Simulation summary

crystal  space group  case  theory  remark  result
α-cristobalite SiO2(101) with 4.9 NH2 per nm²  -  etch step (*O)SiF3 + HF(g) + H2O(g) → *OH + H2O(g) + SiF4(g) (HF breaking the last Si-O back bond, with H2O as the proton's relay; once the site has reacted with 2 HF), 1.63 nm² cell  HSE06-D3(BJ)//r2SCAN+rVV10 with a ωB97M-V cluster correction  not checked against measurements; the surface is metastable, as it has a lower form  overall reaction energy (isolated reactants to isolated products) 0.17 eV; reaction energy from separated reactants to adsorbed products -0.69 eV
magnesium oxide MgO  -  Cu_Mg, charge +1, spin 1, about Oh symmetry, nucleus: Cu with 6 O at 2.03 Å, part of the defect and with the most spin  PBEsol on HSE06 geometries  not checked against measurements  nuclear quadrupole coupling constant e²qQ/h of ⁶³Cu 0.00 MHz
a-MgSiO3  -  reaction Si-O + H2 → Si-H + H-O of one molecule with one Si-O bond, on average for 3 bonds taken as representative  PBE0-D3(BJ) on r2SCAN+rVV10 geometries  barely checked against measurements; a learned potential made the glass; probably about 0.2 eV too low, to judge by coupled cluster on molecules; the search is unsure in glasses with a metal; at some sites a higher saddle may lie on the way  TS energy (relative to the isolated molecule and bare glass) 2.43 eV
bare β-Si3N4(0001)  -  Cl atom (bonded to Ta; Cl-Ta 2.22 Å) of intact adsorbed TaCl5, coverage 0.67 per nm²  r2SCAN ΔSCF on r2SCAN+rVV10 geometries  its lab check passed, but had no case like this; the surface is metastable, as it has a lower form; partly dissociated, with a bond stretched by over 18%; less sure, as electrons probably drifted into a level that the hole pulls down  Cl 2p3/2 core ionization energy (relative to the vacuum level of the surface with no adsorbate, calibrated using one experimental peak) 205.49 eV
Co  P6_3/mmc, hexagonal  unsupported 0.79-nm-thick nanosheet with (0001) faces, made, 4 layers of atoms, upper face decorated with ordered fluorine adatoms (9.6 nm⁻²), J ∥ [1-100], T = 300 K  RPBE on rescaled PBEsol geometries  not checked against measurements; a lower magnetic state may have been missed  width-normalized ballistic conductance at ΔEF = -0.2 eV 9.92 G₀/nm; width-normalized ballistic conductance at ΔEF = -0.1 eV 9.73 G₀/nm; width-normalized ballistic conductance at ΔEF = +0.1 eV 11.0 G₀/nm; width-normalized ballistic conductance at ΔEF = +0.2 eV 11.5 G₀/nm
aluminum nitride AlN  -  (B_Al–V_Al) defect complex, charge -1, spin 1, about C1 symmetry, nucleus: N with 3 Al at 1.87 Å, 3.49 Å from the atom with the most spin  DD-PBE0 on HSE06 geometries  -  ¹⁴N isotropic hyperfine coupling constant 14.0 MHz; nitrogen-14 anisotropic hyperfine parameter (A∥ − a)/2 17.5 MHz; ¹⁴N NQCC 5.00 MHz; ∫(ρ↑ − ρ↓) dV over the atom's Voronoi cell 0.758 electrons
oxygen vacancy near the a-Al2O3/β-Ga2O3(-201) interface  -  0.7 Å deep in a-Al2O3, measured from interface 2  DFT-HSE06  one site in one model; shallow levels aren't counted; a lower structure may be missing  stable defect charge with Fermi energy at the valence band top of β-Ga2O3 2 e; stable charge state at EF = CBM of β-Ga2O3 0.00 e
HCN/D0_23-ZrAl3(110) (Al-terminated)  -  -  detailed balance with unit sticking on optB88-vdW//rev-vdW-DF2  the same calculation in rev-vdW-DF2 missed its lab check on binding energies  log10 of the rate constant for desorption in s⁻¹ at 200 °C -2.4; log10 of the rate constant for desorption in s⁻¹ at 300 °C 1.0; log10 of the rate constant for desorption in s⁻¹ at 400 °C 3.4
interstitial C near the interface of nitrided SiO2 on the polar faces of 4H-SiC  -  5.6 Å into the amorphous SiO2 from interface 2, the C face, (000-1), of 4H-SiC against nitrided SiO2, bonded to 2 O + 1 Si at charge +2, bonded to 1 O + 2 Si at charge -2  TASK  one site in one model; includes a wider rearrangement of the stack; its rebonding leaves an atom further out short of a bond; involves a charge that breaks a bond of the interface's own; the defect moves or rebonds away from this site; not converged with the cell's size; the same calculation in HSE06 missed its lab check  effective electron correlation energy, U_eff, of the defect in charge state 0 1.76 eV; effective electron correlation energy, U_eff, of the defect in charge state -1 1.99 eV
bare zinc-blende ZnS(110)  -  C atom (bonded to 3 H and C; one of 2 alike) of intact adsorbed acetylacetone (enol), surface coverage 0.82 nm⁻²  PBEsol ΔSCF on r2SCAN+rVV10 geometries  its lab check passed, but had no case like this  C 1s core ionization energy (relative to the vacuum level of the surface with no adsorbate, calibrated using one experimental peak) 291.05 eV
alpha-Al2O3  R-3c, rhombohedral  Pt_Al, charge -1, spin 1, about C3 symmetry, nucleus: O with 4 Al at 1.81 to 2.01 Å, 4.23 Å from the atom with the most spin, mean of 3 alike  r2SCAN on HSE06 geometries  the sign means little, as η is near 1  ¹⁷O quadrupolar coupling constant CQ 2.06 MHz
HfZrO4  Pc  La on Zr's site next to Ti on Hf's site, polar orthorhombic phase, Hf and Zr in alternate (001) planes, charge 0, spin 1/2, about C1 symmetry, nucleus: O with 2 Zr at 2.04 to 2.17 Å and 1 Hf at 2.13 Å, 2.71 Å from the atom with the most spin  PBEsol on HSE06 geometries  a lower, rearranged state exists  isotropic hyperfine parameter a for ¹⁷O -1.21 MHz; anisotropic ¹⁷O hyperfine coupling constant b (A∥ = a + 2b) -4.74 MHz; ¹⁷O quadrupolar coupling constant CQ 1.17 MHz; ∫(ρ↑ − ρ↓) dV over the atom's Voronoi cell 0.029 electrons
Si(100)-(2×1) slab with one NH2 at the same end of every dimer in a row and one H at the opposite end  -  Cl atom (bonded to Si; one of 6 alike) of intact adsorbed Si2Cl6, surface coverage 0.85 nm⁻²  PBEsol ΔSCF on r2SCAN+rVV10 geometries  its lab check passed, but had no case like this  Cl 2p3/2 core ionization energy (relative to the vacuum level of the surface with no adsorbate, calibrated using one experimental peak) 203.46 eV
Ru-Ti compound RuTi  Pm-3m, cubic  solute Zr atoms, rich limits from the elemental reference phases or the onset of spontaneous vacancy formation, neglecting secondary compound phases  DFT-r2SCAN  this method missed its lab check; may not be converged with the cell's size; this route is in doubt  equilibrium activation energy Q for diffusion via Ru vacancies in the Ru-rich limit, measured from its lowest-energy site 10.90 eV; Ti-rich equilibrium activation enthalpy of diffusion via V_Ru, with its most stable site as the zero of energy 5.81 eV
monoclinic Ga2O3  -  (In_Ga–O_i) defect complex, charge -1, spin 1/2, on the Ga site with 6 O at a mean 2.00 Å, about C1 symmetry, nucleus: Ga with 6 O at 1.92 to 2.13 Å, 2.68 Å from the atom with the most spin  DFT-HSE06  this charge is never the stable one; the isotropic part lacks core polarization  smallest-magnitude principal value of the ⁶⁹Ga hyperfine tensor -18.9 MHz; intermediate-magnitude principal value of the ⁶⁹Ga hyperfine tensor -19.3 MHz; principal value of A(⁶⁹Ga) with the greatest magnitude -20.5 MHz
reaction MoH(Cp)* → MoH* + (Cp)* on Mo/Si-terminated tetragonal MoSi2(110)  -  -  r2SCAN+rVV10//rev-vdW-DF2  this method puts whole depositions too far uphill  surface reaction energy ΔE, each adsorbate in its own cell 2.44 eV
Mo on the Si sublattice at the coincidence interface of Si-terminated CoSi2(111) against a graphene bilayer  -  area per solute 1.10 nm², commensurate at 3:7 surface cells, twist angle of 10.9°, in-plane strains of 0.1% and 0.1% in the graphene  RPBE+D4  the same calculation in r2SCAN missed its lab check; an idealized interface, with no sites tried inside the graphene  free-surface minus interface segregation energy per solute atom (Rice-Wang, negative = embrittling), with the solute on the CoSi2 fracture surface 0.06 eV
a-InZnO (In:Zn = 1:1)  -  O atom (neighbours Zn at 1.92 Å (which has 4 O), Zn at 2.01 Å (4 O), In at 2.22 Å (5 O), In at 2.27 Å (6 O)), defect-free quenched configuration #7, spectral broadening 1 eV, measured ZnO peak used as the energy calibration standard  LAK with a full core hole on r2SCAN geometries  such values missed their lab check; a learned potential made the glass  X-ray absorption onset E_onset at the O K edge (0.25 Mb criterion) 531.49 eV; E_centroid (O K-edge XAS, 528–548 eV) 538.29 eV; position of the 1st of 3 absorption peaks at the O K edge 534.2 eV; O K-edge NEXAFS peak energy (2nd peak out of 3) 536.8 eV; energy position of peak 3 of 3 in the O K-edge absorption spectrum 541.1 eV
bare Cu(111)  -  C atom (bonded to 3 H and Si; one of 3 alike) of intact adsorbed SiMe3(OH), coverage 1.14 per nm²  r2SCAN on r2SCAN+rVV10 geometries  the hole is probably overscreened in this small cell  net Bader charge of the core-ionized carbon atom, core-hole charge included -1.45 e; Bader electron gain ΔN of the adsorbate in response to core ionization (overestimates the transferred charge) 0.31
reaction RuCp2(g) + 5/2 AlH(CH3)2(g) → RuAl(s) + 3/2 Al(CH3)3(g) + 7/2 CH3CCH(g)  -  -  r2SCAN+rVV10//rev-vdW-DF2  this method missed its lab check, putting depositions too far uphill  electronic contribution to the reaction energy 2.22 eV; reaction free energy at 200 °C with each gas at 1 bar 0.83 eV; reaction free energy at 300 °C with each gas at 1 bar 0.52 eV; reaction free energy at 400 °C with each gas at 1 bar 0.22 eV
HfHCp(NH)Cl adsorbed on Hf/N-terminated HfN(100)  -  -  rev-vdW-DF2  -  q_Bader(ads) -1.05 e; adsorption-induced work function change at a coverage of one adsorbate per 1.03 nm² 0.37 eV; highest-frequency harmonic mode of the adsorbate 3445 1/cm
Au at the coincidence interface of Ru(0001) with O-terminated α-quartz SiO2(0001)  -  substituting for Ru 0.7 Å from the interface plane, one solute atom per 0.82 nm², matched at 13:4 surface cells, rotated by 13.9°, SiO2 strained by -0.9% and -0.9%  DFT-r2SCAN  not checked against measurements; an idealized interface, with no sites tried inside the SiO2  E_seg vs. substitutional solute in bulk Ru (E_seg < 0: segregation favored) -0.67 eV
polar orthorhombic (Pca21) Hf0.5Zr0.5O2 with Ba on 3.12% of the cation sites and Ta on 6.25% of the cation sites  -  at zero stress, single quasirandom Zr15Hf14Ta2BaO64 supercell without domain walls, tensor axes: 1 long axis, 3 along P (P = 0 in fluorite)  DFT-r2SCAN  not checked against measurements  piezoelectric stress constant e33 -1.46 C m⁻²; piezoelectric stress constant e31 -2.26 C m⁻²; piezoelectric stress constant e32 -1.73 C m⁻²; piezoelectric stress constant e15 -0.28 C m⁻²; piezoelectric stress constant e24 0.80 C m⁻²
diamond (C)  -  Pt_C, M_tot = 2 μ_B at q = 0, M_tot = 3 μ_B at q = -1, metastable state at q = 0  DD-r2SCAN  such values missed their lab check  E(q = 0, Req of q = -1) − E(q = 0, Req of q = 0) 0.21 eV; SHR in charge state 0, from the geometry of charge state -1 5.7; effective vibrational energy ħΩ of the charge 0 state along the 0/-1 configuration coordinate 38 meV; E(q = -1, Req of q = 0) − E(q = -1, Req of q = -1) 0.20 eV; SHR in charge state -1, from the geometry of charge state 0 5.5; effective vibrational energy ħΩ of the charge -1 state along the 0/-1 configuration coordinate 36 meV
porous organosilicate glass (SiCOH) with a CH3:Si ratio of 2:3 (Si27C18O45H54 model)  -  reaction Si-CH3 + CH3OH → Si-OCH3 + CH4 of one molecule with one Si-CH3 bond, site selected as typical, Si–C distance 1.84 Å, first shell of 3 O and 1 C for the attacked Si, 3 H and 1 Si for the leaving C, Si–C–neighbor angles 109°, 111°, 112°  transition-state theory on r2SCAN+rVV10  not checked against measurements; the glass is a bond-switching model; may be several orders of magnitude too high; no tunnelling or back reaction  base-10 logarithm of the unimolecular rate constant in s⁻¹ for reaction of the pre-reactive complex at 25 °C -23.6; base-10 logarithm of the per-bond reaction rate in s⁻¹ under equilibrium with the gas phase (p = 1 bar, T = 25 °C) -23.7
SiH3CH3 adsorbed on Ni-terminated δ-Ni2Si(100) (axes b < a < c) precovered with 7.6 CH3 per nm²  -  1.05 nm² cell  rev-vdW-DF2  this method missed its lab check on clean surfaces; it may split as it lands; it binds differently on the clean surface  change in adsorption energy relative to the clean surface (positive = weaker binding) 1.56 eV
a-WO3  -  reaction W-O + HCl → W-Cl + H-O of one molecule with one W-O bond, at a typical W–O–W linkage of 109°, breaking bond 1.93 Å, target W bonded to 6 O, leaving O to 2 W  PBE0-D3(BJ) on r2SCAN+rVV10 geometries  a learned potential made the glass; its cells are open ones, with large voids  calculated HOMO–LUMO gap at Γ of the initial molecule-free cell 4.51 eV; calculated Eg (supercell, Γ, pre-reaction complex) 4.02 eV
a-SnO2  -  one Ar atom, most stable location in one simulation box, center-to-nearest-atom distance in undisturbed glass: 1.93 Å, shortest contact: Ar···O 2.56 Å  r2SCAN+rVV10  not checked against measurements; a learned potential made the glass  E(host + dissolved gas) − E(host) − E(free gas) 2.14 eV; zero-point energy correction to the solution energy 0.04 eV
clean Ta(110)  -  surface Ta atom (bonded to 2 H and 10 Ta, and to 2 C of the adsorbate; 0.2 Å above the adsorbate-free surface's top heavy atom) beside reacted C2H4 (split into C2H2 (on Ta) and 2 × H (on Ta)), surface coverage 0.81 nm⁻²  r2SCAN on r2SCAN+rVV10 geometries  other products may be lower  Q_Bader of Ta (ground state) 0.72 e; net Bader charge of the core-ionized tantalum atom, core-hole charge included 0.01 e
amorphous mixed oxide of indium, gallium and zinc in the atomic proportions 2:3:1  -  Zn atom (bonded to 5 O; 2.60 Å from the defect) at an O vacancy holding two H (charge +2; as one H on metal and a hydroxyl; the missing O was bonded to 1 In and 2 Ga; nearest metals Ga at 1.9 Å, In at 2.1 Å, Ga at 2.5 Å, In at 3.1 Å and Ga at 3.5 Å)  HSE06 on r2SCAN geometries  such values missed their lab check; a learned potential made the glass  ⁶⁷Zn quadrupolar coupling constant C_Q -14.6 MHz
reaction 3 MoO2Br2(g) + 8 HCOOH(g) → Mo(s) + 2 MoOBr3(g) + 8 CO2(g) + 4 H2(g) + 4 H2O(g)  -  -  ωB97M-V with measured sublimation enthalpies  this method missed its lab check  298 K reaction enthalpy -2.55 eV
conversion of adsorbed RhHF5 and adsorbed hydrogen into adsorbed RhF5 and adsorbed H2 on Rh(111)  -  -  RPBE//rev-vdW-DF2  the path's real top is probably higher; probably too high; only an estimate, as no saddle converged  reaction barrier referenced to the separately adsorbed reactants 0.17 eV